Calculated properties

With r²SCAN+rVV10, we obtain for the CoCrP2(010) surface [Pmc21, #26] (t_film = 11.5 Å) a DOS near E_F (about ±0.2 eV) of 0.455 states/eV per atom, a spin polarisation in the vicinity of the Fermi level of -17.80 % and a largest atomic spin magnetic moment of 1.827 μ_B.

With BEEF-vdW, we obtain for the (100) surface of RhNiP [P4/nmm] (6.9 Å film) an E_vac − E_F of 5.06 eV.

With sX-LDA, we obtain for the ordered Mg0.4Cd0.6S0.6Te0.4(11-20) surface [R3m, #160] (t_film = 8.5 Å) an electron affinity of 4.04 eV.

Calculations on Au-site Mg (Mg(Au)) in Na3AuO2 [P42/mnm, #136] (1 out of 8) with r2SCAN yield a calculated widest gap in the density of states around E_F of 1.139 eV and a calculated energy gap between occupied and unoccupied states of 0.416 eV.

With PBEsol, we obtain for the PdBiSe(001) surface [P213, #198] (t_film = 6.4 Å) a calculated electronic band gap of 0.28 eV. In experiments on bulk PdBiSe (P213), the band gap is 0 eV (a metal, no gap).

With r2SCAN, we obtain for a neutral Co vacancy in Sc4CoPd2Zn [R-3m] (32-atom cell, from the pure elements) a defect formation energy of 0.73 eV.

Calculations on neutral antisite Cu on the Te sublattice (Cu(Te)) (next to 1 Cu, 1 Hg and 2 In) in CuHgInTe3 [Cm, #8] (vs. pure elements, 36 atoms/cell) with PBEsol (remark: doubtful) yield a defect formation energy of 2.53 eV.

With r2SCAN, we obtain for the Pt2CuGa(100) surface [I4/mmm, #139] (t_film = 6.0 Å) a ⟨d_NN⟩ of 2.593 Å, a slab thickness d between the centres of the outermost atoms of 4.102 Å and a smallest interatomic separation of 2.548 Å.

Calculations on the Hf2CoGe2(100) surface [P4/mbm, #127] (t_film = 9.3 Å) with r²SCAN+rVV10 yield an E_vac − E_F of 3.93 eV.

With MGGAC, we obtain for the Ba2MgB2S6(100) surface [C2/m, #12] (t_film = 9.9 Å) a calculated electronic band gap of 2.63 eV.

With r²SCAN+D3(BJ), we obtain for ZrS2I2 [P-1, #2] a lattice parameter a of 7.167 Å, a cell parameter along the b axis of 7.185 Å and a cell length c of 7.881 Å.

Calculations on Cr substituting for Fe (site 4 of 4) in Fe4Co5Ni7 [P2/m] (1 in 8) with r2SCAN yield a substitutional energy of 0.90 eV.

Calculations on the In8GaSn6(0001) surface [R-3, #148] (t_film = 12.7 Å) with LDA yield a calculated electronic band gap of 0.00 eV.

Calculations on the (001) surface of NiHfAs2 [Pnma] (6.5 Å film) with r2SCAN yield a DOS near E_F (about ±0.2 eV) of 0.562 states/eV per atom.

With r2SCAN, we obtain for bromine on the arsenic site in wurtzite GaAs [P6<sub>3</sub>mc] (1 out of 24) a lattice parameter a of 4.023 Å, a cell length c of 6.613 Å, a doped-site bond distance d_avg, averaged over the 4 nearest neighbours of 2.786 Å and a volume change per atom of 1.968 %.

With MACE-MPA-0 (machine-learned potential), we obtain for ordered Sr0.5Ca0.5ZnO2 [Pmn21, #31] a bulk modulus K of 79 GPa.

Calculations on Cu4ZrS4 [I-42m, #121] with PBEsol yield an orientationally averaged effective hole mass (harmonic average) of 1.577 m0, a G_Hill of 36.77 GPa, a VRH-averaged elastic modulus E of 96.73 GPa, a single-crystal elastic constant C11 of 140.4 GPa and a single-crystal elastic constant C12 of 56.09 GPa.

With PBEsol, we obtain for B5PAs2Sb2 [Imm2, #44] a G_Hill of 110.9 GPa, a VRH-averaged elastic modulus E of 258.3 GPa, a ν (Hill average) of 0.165, a Vickers hardness (empirical model) of 16.74 GPa and a longitudinal acoustic velocity (polycrystalline average) of 7.157 km s⁻¹.

With HSE06, we obtain for Cu substituting for Nb in LiNbO2 [P63/mmc] (1 in 8) a calculated widest gap in the density of states around E_F of 0.244 eV and a calculated energy gap between occupied and unoccupied states of 0.000 eV.

Calculations on YScO3 [R-3] with MACE-MPA-0+D3(BJ) (machine-learned potential) yield an enthalpy of formation of -3.74 eV/atom.

Calculations on a (100) film of ZrIrSi (about 13 Å thick, with lead in place of the outermost silicon) with MS-B86bl yield a DOS near E_F (about ±0.2 eV) of 0.722 states/eV per atom.

With PBEsol, we obtain for a neutral Cu-site vacancy (V(Cu)) (9-fold site) in Hf3Cu4Si2 [P-62m, #189] (supercell of 27 atoms) a DOS near E_F (about ±0.4 eV) of 0.379 states/eV per atom.

With r2SCAN, we obtain for the BaIrGe(001) surface [P213, #198] (t_film = 10.1 Å) a DOS near E_F (about ±0.2 eV) of 0.413 states/eV per atom.

Calculations on the Co2AlSi2(10-10) surface [P-3m1, #164] (t_film = 13.5 Å) with LDA yield a DOS near E_F (about ±0.2 eV) of 0.403 states/eV per atom.